DFT results

With r²SCAN+rVV10, we obtain for orthorhombic (oIII, Pca2_1) HfO2 with 3.12% of its oxygen sites left vacant without charge compensation (+2% biaxially strained (001) film, modeled with a cell of Hf32O62) a volume per cation site of 33.87 Å3, a mean polar shift of the anions from ideal fluorite positions of 0.285 Å and an average in-plane normal stress, (σ1 + σ2)/2, tension positive of 8.7 GPa.

Calculations on the gas-phase reaction BF3(C2H4) → BF3 + C2H4 with ωB97M-V//PBE0-D3(BJ) (remark: this method missed its lab check; a ligand is only loosely held) yield a reaction enthalpy for bond cleavage at 298 K of 11.1 kJ mol⁻¹, a ΔrG (298 K, 1 bar) of -19 kJ mol⁻¹, a ΔrG (500 K, 1 bar) of -41 kJ mol⁻¹ and a ΔrG (700 K, 1 bar) of -64 kJ mol⁻¹.